Compound; Space group; Case; Functional; Remark; Result
Ga3Ti7Hf3Sb3; P-62m, hexagonal; -; r2SCAN; -; "lattice constant a 7.964 Å; lattice constant c 5.349 Å"
CsRbV2N4; F-43m; -; MACE-MPA-0 (machine-learned potential); -; volume 18.2 Å³/atom
In4HgAs4Se; R3m, rhombohedral; (11-20) surface plane, 4.3 Å film; HSE06; -; ionization energy 5.66 eV
Zn2CoSc3; P4/mmm, tetragonal; (110) surface plane, 6.8 Å film; HISS; doubtful; work function 3.83 eV
AlCoIrTi; F-43m, cubic; -; BEEF-vdW; -; "density of states within about 0.4 eV of the Fermi level 0.442 states/eV per atom; largest spin moment on one atom 0.988 μB"
Y2ZrZn3; P-3m1; -; LDA; -; theoretical band gap 0.00 eV
CdZn3S3Se; Cm; (010) surface, 9.8 Å film; r2SCAN; -; ionization energy 6.27 eV
CrTi5C2N4; P1, triclinic; neutral titanium vacancy (V_Ti) (site 1 of 5), 24-atom cell; r2SCAN; -; "mean outward shift of the defect site's first shell of neighbours 0.076 Å; largest shift of a host atom 0.146 Å"
Ag2Zn2Cd6Sr; Amm2, orthorhombic; -; PBEsol; -; "density of states within about 0.4 eV of the Fermi level 0.383 states/eV per atom; shear modulus (Hill average) 17.88 GPa; Young's modulus (Hill average) 49.04 GPa; highest zone-centre vibration of the computed cell 162.2 cm⁻¹; Poisson's ratio (Hill average) 0.371; longitudinal speed of sound in a polycrystal 3.311 km/s"
NiPt9Ta2; P4/mmm, tetragonal; -; r2SCAN; -; "density of states within about 0.4 eV of the Fermi level 0.498 states/eV per atom; spin polarisation near the Fermi level -30.61 %; largest spin moment on one atom 1.088 μB"
Zn6Pd3La2; P-62m, hexagonal; (10-10) surface plane, 6.6 Å film; PET-OMat-S (machine-learned potential); -; surface energy 0.93 J/m2
InSb3Se6; P21/m, monoclinic; (010) surface plane, 6.1 Å film; HSEsol; doubtful; theoretical band gap 0.68 eV